PBEsol + Boltzmann transport with a constant mean free path predicts that kingstonite (Rh$_3$S$_4$) (crystal structure from r2SCAN, cell edges c, a, b in order of increasing length) (remark: the same calculation in r2SCAN missed its lab check; the mean Hall coefficient's sign depends on the scattering that is assumed) has a low-field ordinary Hall constant at 295 K, averaged over field directions (positive if hole-like) of 12.8 ×10⁻¹⁰ m³/C.

HSE06 + Boltzmann transport with a constant relaxation time predicts that orthorhombic CaAg (Cmcm) (r²SCAN geometry, a < c < b setting) (remark: the same calculation in r2SCAN missed its lab check on Hall coefficients for a constant mean free path; a component's sign depends on the scattering that is assumed) has an ordinary Hall coefficient R$_0$ at 295 K in a weak field parallel to a (negative for electron-like carriers) of -0.636 ×10⁻¹⁰ m³/C, an ordinary R$_H$ (B ∥ b, B → 0, 295 K) of -1.04 ×10⁻¹⁰ m³/C, a low-field ordinary Hall coefficient R$_H$ at 295 K for B ∥ c of -1.21 ×10⁻¹⁰ m³/C and a low-field ordinary Hall constant at 295 K, averaged over field directions (positive if hole-like) of -0.962 ×10⁻¹⁰ m³/C.